Simulation summary

Calculations on a neutral tantalum-on-hafnium antisite defect (Ta_Hf) in C3Hf2Ta2 [P-1] (35-atom supercell, referenced to the pure elements) with DFT (r2SCAN) yield a ΔEf of 0.7 eV.

With hybrid DFT (HSE06), we obtain for a neutral sulfur vacancy (V_S) (6-fold site) in AgInS2 [R3m] (28-atom supercell, referenced to the pure elements) (remark: doubtful: it includes the strain energy of another functional's geometry) a ΔEf of 2.0 eV.

With r²SCAN+D3(BJ), we obtain for a neutral yttrium-on-indium antisite defect (Y_In) (site 1 of 2) in I6In2KY [R3] (30-atom supercell, referenced to the pure elements) (remark: doubtful: it includes the strain energy of another functional's geometry) a ΔEf of -0.3 eV.

With hybrid DFT (HSE06), we obtain for a neutral molybdenum vacancy (V_Mo) (site 1 of 2) in MoN2Zr [R-3] (48-atom supercell, referenced to the pure elements) (remark: doubtful: it includes the strain energy of another functional's geometry) a ΔEf of 1.9 eV.

With PET-OMAD-S (machine-learned potential), we obtain for a neutral arsenic-on-sulfur antisite defect (As_S) (site 1 of 2) in AgAsOS [P2_1] (32-atom supercell, referenced to the pure elements) a ΔEf of 1.4 eV.

Calculations on a neutral silver vacancy (V_Ag) (site 2 of 5) in Ag5CuSn2 [Fmm2] (32-atom supercell, referenced to the pure elements) with vdW-DF (remark: doubtful: it includes the strain energy of another functional's geometry) yield a ΔEf of 0.1 eV.

Calculations on a neutral tin vacancy (V_Sn) (site 2 of 2) in Cd3O8Sn2Zn [Pm] (28-atom supercell, referenced to the pure elements) with optB88-vdW (remark: doubtful: it includes the strain energy of another functional's geometry) yield a ΔEf of 10.3 eV.

With DFT (PBEsol), we obtain for the neutral barium self-interstitial (Ba_i) in BaSr15 [P4/mmm] (supercell size: 32 atoms, chemical potential limit: Sr-rich) a ΔEf of 1.8 eV.

With DFT (PBEsol), we obtain for a neutral molybdenum vacancy (V_Mo) in Al4MoNi2Ti [Pmm2] (32-atom supercell, referenced to the pure elements) a ΔEf of 1.5 eV.

With DFT (r2SCAN), we obtain for neutral carbon in an interstitial position (C_i) in NbRh7 [Fm-3m] (supercell size: 32 atoms, chemical potential limit: Nb-rich) a ΔEf of 0.9 eV.

With r²SCAN+SOC, we obtain for a neutral lanthanum vacancy (V_La) in Ag3LaZn2 [P6/mmm] (36-atom supercell, referenced to the pure elements) (remark: doubtful: it includes the strain energy of another functional's geometry) a ΔEf of 2.5 eV.

With r²SCAN+SOC, we obtain for a neutral iridium vacancy (V_Ir) (10-fold site) in As3Ir6SiSr [P-6m2] (33-atom supercell, referenced to the pure elements) (remark: doubtful: it includes the strain energy of another functional's geometry) a ΔEf of 0.4 eV.